First-principles data

With PBEsol+SOC, we obtain for Cr2AlB (space group P6_3/mmc) a calculated Eg of 0.00 eV. With rMS-RPBEl, we obtain for CdSnPAs (space group I2_12_12_1) a calculated Eg of 0.18 eV. With HSE, we obtain for ordered AlAs0.25Sb0.75 (space group P-4m2) a calculated Eg of 1.56 eV. With r²SCAN, we obtain for ordered Ba0.75Ca0.25Se (space group Cmmm) a calculated Eg of 2.31 eV.